Simulation summary

Within r2SCAN on HSE06 geometries, Ta on Zr's site next to a vacancy of O in monoclinic ZrO2 (P21/c) (charge 0, spin 1/2, on the O site with 4 Zr at a mean 2.21 Å, about C1 symmetry, nucleus: Zr with 6 O at 2.08 to 2.22 Å, 3.34 Å from the atom with the most spin) (remark: hardly checked against measurements for such a metal; the isotropic part is numerically unsure by about 3 MHz; the isotropic part lacks core polarization; in a test radical the isotropic part was over 25% off the all-electron value) is found to have an isotropic ⁹¹Zr hyperfine coupling a of 16.3 MHz.
Within DD-PBE0 on HSE06 geometries, the complex formed by an Al-on-Hf substitution and an interstitial H atom in HfZrO4 (Pc) (polar orthorhombic phase, Hf and Zr in alternate (001) planes, charge -1, spin 1/2, about C1 symmetry, nucleus: Zr with 7 O at 2.06 to 2.48 Å, with the most spin) (remark: hardly checked against measurements for such a metal; this charge is never the stable one; much of the isotropic part may be the PAW potential's error; the isotropic part is numerically unsure by about 3 MHz; the orbital term is left out, and may be large; the isotropic part lacks core polarization) is found to have an isotropic ⁹¹Zr hyperfine coupling a of 79.9 MHz.